AlAs (F-43m, No. 216), pure shear stress on the (001) plane in the [110] direction | r²SCAN | strain energy at 1.4% shear strain 0.8 meV per atom | strain energy at 3.5% shear strain 5.1 meV per atom | strain energy at 7% shear strain 20.3 meV per atom | strain energy at 10.5% shear strain 45.4 meV per atom | strain energy at 14% shear strain 79.9 meV per atom | strain energy at 17.5% shear strain 123.2 meV per atom
Si2N2O (Cmc2_1, No. 36), sinoite-type, axes ordered c < b < a, [100] uniaxial tension, transverse and shear stresses relaxed | r²SCAN | strain energy at 1% tensile strain 1.1 meV per atom | strain energy at 2.5% tensile strain 6.8 meV per atom | strain energy at 5% tensile strain 27.1 meV per atom | strain energy at 7.5% tensile strain 60.7 meV per atom | strain energy at 10% tensile strain 107.1 meV per atom | strain energy at 12.5% tensile strain 165.7 meV per atom